DFT results

| crystal | space group | theory | remark | energy of mixing from Pb2HgO2Cl2 and Sn2HgO2Cl2 in the C2/m structure [meV/atom] |
|---|---|---|---|---|
| SnPbHgO2Cl2 | Cm, #8 | MS1 | doubtful: the cell and its end members may not have kept one structure | -2.447 |